DFT results

ordered Sr0.8Ca0.2O [No. 87], T = 300 K | DFT-r2SCAN | cubic forces at classical thermal displacements percent of harmonic 15 | four phonon percent of heat carrying phonons scattering 10 | tunnelling percent of conductivity 6